First-principles data

We ran DFT-r2SCAN on Ti$_{2}$Nb$_{4}$In$_{3}$C$_{3}$ (C2/c, no. 15) and found that its nearest neighbours (Ti–C) is 2.14 Å, its nearest neighbours (Nb–C) is 2.17 Å and its nearest neighbours (Ti–In) is 3.02 Å.
When NiSbBO5 (C2/c) is calculated with r2SCAN+U, the energy above hull is 137 meV/atom, the density is 5.65 g/cm³ and the formation energy with spin-orbit coupling is -1.757 eV/atom.
We ran DFT-r2SCAN on Sr2ScPd3Sn4 (P-4m2) and found that its volume is 24.4 Å³/atom.
When CuCo$_{2}$F$_{9}$ (C2, no. 5) is calculated with r2SCAN+U, the distance to the next valence band of its spin is 0.00 eV.
When rutile-type RuO$_{2}$ is calculated with DFT-r2SCAN (remark: With all its spins parallel, the crystal lies 31 meV per spin above this order in r2SCAN, which is far less than in the model. So its spins don't follow the model, and none of these values can be relied on), the mean spins with what they induce (Ru) is 1.19 μB.
We ran DFT-r2SCAN on Sc$_{6}$AsSe$_{2}$S$_{3}$ (C2/m, no. 12) and found that its absorption of a small sphere in water (400 to 700 nm) is 28 μm²/μm³ and its absorption of a small sphere in water (700 to 1350 nm) is 12 μm²/μm³.
When Mg$_{3}$Ag$_{4}$In$_{2}$ (P$\bar{3}$m1, no. 164) is calculated with DFT-r2SCAN, the elastic constant (C11) is 132 GPa, the elastic constant (C12) is 50.2 GPa, the elastic constant (C13) is 36.5 GPa, the elastic constant (C33) is 145 GPa, the elastic constant (C44) is 24.5 GPa and the elastic constant (C14) is -24.1 GPa.
When Mn2Pd3Zn (P2/m) is calculated with DFT-r2SCAN, the mean Bader charge (Mn) is 0.80 e, the mean Bader charge (Pd) is -0.67 e and the mean Bader charge (Zn) is 0.42 e.
When Mn$_{5}$C$_{2}$ (C2/c, no. 15) is calculated with DFT-r2SCAN, the electrons per atom (filled shells, Mn 3d) is 5.6, the band centre from the Fermi level (filled shells, Mn 3d) is -2.89 eV, the electrons per atom (filled shells, C 2p) is 3.6 and the band centre from the Fermi level (filled shells, C 2p) is -5.01 eV.
We ran DFT-r2SCAN on FePt$_{2}$ (Cmcm, no. 63) and found that its nearest neighbours (Fe–Pt) is 2.66 Å and its nearest neighbours (Pt–Pt) is 2.68 Å.
We ran DFT-r2SCAN on La$_{7}$NiRh$_{4}$ (Cm, no. 8) and found that its electrons per atom (filled shells, La 5d) is 2.1, its band centre from the Fermi level (filled shells, La 5d) is -2.04 eV, its electrons per atom (filled shells, La 4f) is 0.2, its band centre from the Fermi level (filled shells, La 4f) is -1.98 eV, its electrons per atom (filled shells, Ni 3d) is 8.9 and its band centre from the Fermi level (filled shells, Ni 3d) is -2.10 eV.
When NiSbTe (P2$_{1}$/c, no. 14) is calculated with DFT-r2SCAN, the electrons per atom (filled shells, Te 5s) is 1.9, the band centre from the Fermi level (filled shells, Te 5s) is -12.05 eV, the electrons per atom (filled shells, Te 5p) is 4.2 and the band centre from the Fermi level (filled shells, Te 5p) is -3.88 eV.
We ran DFT-r2SCAN on RbYTe$_{2}$O$_{8}$ (C2/c, no. 15) and found that its electrons per atom (filled shells, Rb 4p) is 6.0, its band centre from the valence band top (filled shells, Rb 4p) is -7.78 eV, its electrons per atom (filled shells, Y 4d) is 1.1, its band centre from the valence band top (filled shells, Y 4d) is -2.69 eV, its electrons per atom (filled shells, Te 5s) is 0.7 and its band centre from the valence band top (filled shells, Te 5s) is -9.40 eV.
We ran DFT-r2SCAN on PrCd$_{2}$ (P6/mmm, no. 191) and found that its mean Bader charge (Pr) is 1.26 e and its mean Bader charge (Cd) is -0.63 e.
We ran DFT-r2SCAN on La2Ni5Ir5 (Pmmm) and found that its elastic constant (C44) is 69.6 GPa, its elastic constant (C55) is 90.0 GPa and its elastic constant (C66) is 89.7 GPa.
When Ag2HgSnTe3S (Cm) is calculated with DFT-HSE06, the theoretical band gap is 0.55 eV.
When HfVIrAl (F$\bar{4}$3m, no. 216) is calculated with DFT-r2SCAN, the magnetic moment is 0.75 μB/atom.
We ran DFT-r2SCAN on YCoGe3 (Cmmm) and found that its mean Bader charge (Y) is 1.70 e, its mean Bader charge (Co) is -0.56 e and its mean Bader charge (Ge) is -0.38 e.
We ran DFT-r2SCAN on Mn3Co5 (Cmmm) and found that its elastic constant (C44) is 84.6 GPa, its elastic constant (C55) is 145 GPa and its elastic constant (C66) is 142 GPa.
When BaSeO3 (P21/m) is calculated with DFT-r2SCAN, the electrons per atom (filled shells, Ba 5p) is 5.9, the band centre from the valence band top (filled shells, Ba 5p) is -10.49 eV, the electrons per atom (filled shells, Se 4p) is 2.2, the band centre from the valence band top (filled shells, Se 4p) is -4.67 eV, the electrons per atom (filled shells, O 2p) is 5.0 and the band centre from the valence band top (filled shells, O 2p) is -2.30 eV.
We ran DFT-HSE06 on TlHfS$_{2}$Cl (P2$_{1}$/m, no. 11) and found that its theoretical band gap is 2.14 eV.
We ran DFT-r2SCAN on K$_{3}$AsO$_{3}$Se (P2$_{1}$/m, no. 11) and found that its theoretical band gap is 3.35 eV.
When Li$_{3}$BiBr$_{6}$ (C2, no. 5) is calculated with r2SCAN+rVV10, the electron mass (along b) is 0.74 m_e, the electron mass (at 7° from the normal to the bc plane) is 0.99 m_e and the electron mass (at 7° from c) is 4.8 m_e.
We ran DFT-r2SCAN on FeCuZn (Pbcm, no. 57) and found that its volume is 12.3 Å³/atom.
We ran r2SCAN+U on Ra$_{2}$YMoO$_{6}$ (Immm, no. 71) and found that its field gradient Vzz (Ra) is -6.50 ×10²¹ V/m², its field gradient's asymmetry (Ra) is 0.33, its field gradient Vzz (Y) is -1.67 ×10²¹ V/m², its field gradient's asymmetry (Y) is 0.49, its field gradient Vzz (Mo) is 13.7 ×10²¹ V/m² and its field gradient's asymmetry (Mo) is 0.46.
When MgAgAu (Imm2) is calculated with DFT-r2SCAN, the absorption of a small sphere in water (400 to 700 nm) is 29 μm²/μm³ and the absorption of a small sphere in water (700 to 1350 nm) is 1.5 μm²/μm³.
When Sc$_{4}$In$_{2}$O$_{9}$ (P$\bar{3}$c1, no. 165) is calculated with DFT-HSE06, the theoretical least direct gap is 5.43 eV and the theoretical band gap with spin-orbit coupling is 5.43 eV.
When Mg$_{2}$RhIn$_{3}$ (Pmma, no. 51) is calculated with DFT-r2SCAN, the states at the Fermi level per eV per atom of its element (Rh 4d) is 0.33, the states at the Fermi level per eV per atom of its element (In 5s) is 0.058 and the states at the Fermi level per eV per atom of its element (In 5p) is 0.37.
When Cs$_{3}$RbRu$_{2}$O$_{8}$ (P$\bar{3}$m1, no. 164) is calculated with DFT-HSE06, the sizes of the largest moments within atomic spheres (Ru) is 0.81 μB and the sizes of the largest moments within atomic spheres (O) is 0.18 μB.
When CsPdH (Cmcm, no. 63) is calculated with r2SCAN+rVV10, the nearest neighbours (Pd–H) is 1.73 Å and the nearest neighbours (Cs–H) is 3.08 Å.
When Hf$_{3}$Zr$_{3}$GaBi$_{2}$ (P$\bar{6}$2m, no. 189) is calculated with DFT-r2SCAN, the nearest neighbours (Zr–Ga) is 2.71 Å, the nearest neighbours (Zr–Bi) is 2.98 Å and the nearest neighbours (Hf–Ga) is 2.99 Å.
We ran r2SCAN+U on UMo$_{5}$O$_{16}$ (P2, no. 3) and found that its shear modulus is 62.4 GPa, its Young's modulus is 160 GPa, its Poisson ratio is 0.29, its density is 5.51 g/cm³, its hydrostatic bulk modulus is 121 GPa and its universal anisotropy index is 0.70.